{"formula": "rock-salt MgO supercell with 1 of its 16 Mg atoms replaced by Be", "case": "epitaxial (111) film at -1% misfit strain, monoclinic Cm", "xc": "HSE06 on r2SCAN+rVV10 geometries", "remark": "not checked against measurements", "calculated bandgap [eV]": 6.61}
{"formula": "TiO2 (anatase, 8 f.u.) with Ti partially replaced by 1 Er and 1 Ta", "case": "most stable configuration found, fully relaxed cell, P1 symmetry", "xc": "DD-PBE0 on r2SCAN+rVV10 geometries", "remark": "not checked against measurements; 4f levels left out", "calculated bandgap [eV]": 3.64}
{"formula": "perovskite LaAlO3", "case": "(001) film at +3% biaxial strain, space group Imma", "xc": "DD-PBE0 on r2SCAN+rVV10 geometries", "remark": "not checked against measurements", "calculated bandgap [eV]": 5.18}
{"formula": "cation-codoped polar orthorhombic Hf0.5Zr0.5O2 containing Al (12.5% of cation sites) and Ta (12.5% of cation sites)", "case": "stress-free, one Hf12Zr12Al4Ta4O64 SQS, homogeneous ferroelectric reversal, oxygen shifting across the cation planes via the Pbcm phase", "xc": "HSE06 on r2SCAN+rVV10 geometries", "calculated bandgap (at the transition state) [eV]": 4.93}
{"formula": "perovskite SrTiO3 with 2 Ti replaced by Zr in a supercell of 8 formula units", "case": "one quasi-random cell, stress-free, space group Cmc21", "xc": "LDA", "remark": "not checked against measurements; its symmetry isn't settled", "calculated bandgap [eV]": 2.17}
{"formula": "Lu-doped antipolar orthorhombic Pbca Hf0.5Zr0.5O2 with 18.8% Lu on the cation sites and 4.69% charge-compensating O vacancies on the O sites", "case": "zero external stress, random alloy modelled by one Hf13Zr13Lu6O61 SQS", "xc": "HSE06 on r2SCAN+rVV10 geometries", "remark": "not checked against measurements; a more distorted form of the stress-free antipolar phase is lower", "calculated bandgap (counting any defect levels) [eV]": 5.46}
{"formula": "Ruddlesden-Popper Sr2TiO4 supercell (4 f.u.) in which Ba replaces 1 of the Sr atoms", "case": "P4mm, cell relaxed at zero pressure", "xc": "LDA", "remark": "not checked against measurements", "calculated bandgap [eV]": 1.94}
{"formula": "α-PbO2-type TiO2 with 1 Zn for Ti and 1 O vacancy in 8 formula units", "case": "lowest arrangement found, stress-free, space group P1", "xc": "HSE06 on r2SCAN+rVV10 geometries", "remark": "not checked against measurements; the α-PbO2-type cell's phonons weren't tested", "calculated bandgap [eV]": 4.24}
{"formula": "rutile TiO2 codoped with 1 Al_Ti and 1 P_Ti per 8 f.u.", "case": "most stable configuration found, fully relaxed cell, P1 symmetry", "xc": "HSE06 on r2SCAN+rVV10 geometries", "remark": "not checked against measurements", "calculated bandgap [eV]": 3.99}
{"formula": "cation-codoped polar orthorhombic HfO2 containing Al (12.5% of cation sites) and Nb (12.5% of cation sites)", "case": "zero external stress, random alloy modelled by one Hf24Al4Nb4O64 SQS", "xc": "LDA", "remark": "not checked against measurements", "calculated bandgap (counting any defect levels) [eV]": 2.97}
{"formula": "Zn0.67Mg0.33O (wurtzite, bulk)", "case": "ordered alloy with zigzag chains of the rarer cation, stress-free", "xc": "HSE06 on r2SCAN+rVV10 geometries", "remark": "not checked against measurements", "calculated bandgap [eV]": 3.45}
{"formula": "polar orthorhombic (Pca21) ZrO2 with Gd on 3.12% of the cation sites and F on 1.56% of the anion sites", "case": "unstressed, one Zr31GdO63F SQS, uniform polarization inversion, polar → tetragonal → reversed polar", "xc": "HSE06 on r2SCAN+rVV10 geometries", "remark": "4f levels left out", "calculated bandgap (at the transition state) [eV]": 5.80}
{"formula": "w-BeO with a 180° domain wall on (10-10)", "case": "IDB* model of the zigzag inversion domain boundary, ε11 = ε22 = -2% (3 = polar axis)", "xc": "r2SCAN+rVV10", "remark": "not checked against measurements; small changes of the gap are unreliable", "calculated bandgap (of a single domain, on the supercell's k-mesh) [eV]": 8.84, "calculated bandgap (with the walls, on the supercell's k-mesh) [eV]": 8.84, "upward shift of the valence band top from its single-domain position [eV]": -0.02, "ΔEc relative to a single domain [eV]": -0.02}
{"formula": "h-BN-like bulk AlN (layers kept flat) with 2.08% cation-site Be and 2.08% anion-site O substitution", "case": "zero external stress, random alloy modelled by one Al47BeN47O SQS", "xc": "HSE06 on r2SCAN+rVV10 geometries", "remark": "this method missed its lab check", "calculated bandgap (counting any defect levels) [eV]": 4.76}
{"formula": "cation-codoped polar orthorhombic HfO2 containing Lu (12.5% of cation sites) and Ta (12.5% of cation sites)", "case": "zero external stress, random alloy modelled by one Hf24Lu4Ta4O64 SQS", "xc": "HSE06", "remark": "not checked against measurements", "calculated bandgap (counting any defect levels) [eV]": 5.28}
{"formula": "Pb-substituted, oxygen-deficient TiO2 (α-PbO2 type, 1 Ti replaced and 1 O removed per 8 f.u.)", "case": "most stable configuration found, fully relaxed cell, P1 symmetry", "xc": "HSE06 on r2SCAN+rVV10 geometries", "remark": "not checked against measurements; the α-PbO2-type cell is partly reconstructed; the α-PbO2-type cell's phonons weren't tested", "calculated bandgap [eV]": 3.92}
{"formula": "HfO2:Ce in the polar orthorhombic phase at 12.5% cation substitution, the dopants filling adjacent (010) cation planes in turn", "case": "zero stress, Hf28Ce4O64 supercell, lowest-energy unconstrained polarization switching path found for 32 formula units", "xc": "HSE06 on r2SCAN+rVV10 geometries", "calculated bandgap (at the transition state) [eV]": 3.66}
{"formula": "Zn/Ti co-doped zinc-blende GaN (4.17% Zn and 4.17% Ti, as fractions of cation sites)", "case": "zero external stress, random alloy modelled by one Ga44Zn2Ti2N48 SQS", "xc": "r2SCAN", "remark": "the same calculation in HSE06 missed its lab check", "calculated bandgap (counting any defect levels) [eV]": 1.74}
{"formula": "zinc blende ZnO with Ca on 4.17% of the cation sites", "case": "stress-free, one quasi-random Zn46Ca2O48 cell", "xc": "HSE06 on r2SCAN+rVV10 geometries", "remark": "this method missed its lab check", "calculated bandgap (counting any defect levels) [eV]": 2.55}
{"formula": "rutile-phase TiO2 containing 2 Gd in place of Ti and 1 vacant O site per 8 formula units", "case": "most stable configuration found, fully relaxed cell, C2 symmetry", "xc": "DD-PBE0 on r2SCAN+rVV10 geometries", "remark": "not checked against measurements; 4f levels left out", "calculated bandgap [eV]": 4.27}
{"formula": "polar orthorhombic (Pca21) HfO2 with Ti on 12.5% of the cation sites", "case": "(001) film at -2% biaxial strain, one quasi-random Hf28Ti4O64 cell", "xc": "LDA", "remark": "not checked against measurements", "calculated bandgap (counting any defect levels) [eV]": 2.95}
{"formula": "w-MgTe with a 180° domain wall on (31-40)", "case": "at -3% biaxial strain transverse to the polar axis, IDB* domain wall, kink-to-kink distance 3½ cells, step carried by the kinks already present", "xc": "r2SCAN+rVV10", "remark": "not checked against measurements; small changes of the gap are unreliable", "calculated bandgap (of a single domain, on the supercell's k-mesh) [eV]": 3.09, "calculated bandgap (with the walls, on the supercell's k-mesh) [eV]": 3.13, "upward shift of the valence band top from its single-domain position [eV]": 0.00, "ΔEc relative to a single domain [eV]": 0.04}
{"formula": "monoclinic (P21/c) HfO2 with Al on 6.25% of the cation sites and compensating vacancies on 1.56% of the O sites", "case": "clamped to the polar phase's (111) plane at +2% biaxial strain, in its own lowest orientation, one quasi-random Hf30Al2O63 cell", "xc": "LDA", "remark": "not checked against measurements", "calculated bandgap (counting any defect levels) [eV]": 3.86}
{"formula": "wurtzite AlN with B on 4.17% of the cation sites", "case": "(0001) film at -2% biaxial strain, one quasi-random Al46B2N48 cell", "xc": "HSE06 on r2SCAN+rVV10 geometries", "remark": "this method missed its lab check", "calculated bandgap (counting any defect levels) [eV]": 6.02}